Simulation summary

- amorphous indium gallium zinc oxide with an atomic ratio of In:Ga:Zn = 1:3:2, 24 Zn atoms, defect-free, quenched sample 7: DFT (r2SCAN) (remark: not checked against measurements; a learned potential made the glass) initial-state Zn 1s XPS shift (std. dev. over atoms) 0.30 eV, initial-state min(EB) − ⟨EB⟩ for Zn 1s -0.74 eV, maximum ΔEB(Zn 1s) (initial-state, relative to the atoms' mean) 0.43 eV
- low-density amorphous InGaZnO4 (5.53 g/cm³), 24 Zn atoms, defect-free, quenched sample 4: DFT (r2SCAN) (remark: not checked against measurements; a learned potential made the glass) initial-state Zn 1s XPS shift (std. dev. over atoms) 0.38 eV, initial-state min(EB) − ⟨EB⟩ for Zn 1s -0.70 eV, maximum ΔEB(Zn 1s) (initial-state, relative to the atoms' mean) 0.68 eV
- amorphous In-Ga-Zn oxide (In:Ga:Zn = 1:2:1), 18 Zn atoms, defect-free, quenched sample 3: DFT (r2SCAN) (remark: not checked against measurements; a learned potential made the glass) initial-state Zn 1s XPS shift (std. dev. over atoms) 0.33 eV, initial-state min(EB) − ⟨EB⟩ for Zn 1s -0.43 eV, maximum ΔEB(Zn 1s) (initial-state, relative to the atoms' mean) 0.74 eV
- amorphous indium gallium zinc oxide with an atomic ratio of In:Ga:Zn = 1:3:6, 42 Zn atoms, defect-free, quenched sample 1: DFT (r2SCAN) (remark: not checked against measurements; a learned potential made the glass) initial-state Zn 1s XPS shift (std. dev. over atoms) 0.33 eV, initial-state min(EB) − ⟨EB⟩ for Zn 1s -0.85 eV, maximum ΔEB(Zn 1s) (initial-state, relative to the atoms' mean) 0.75 eV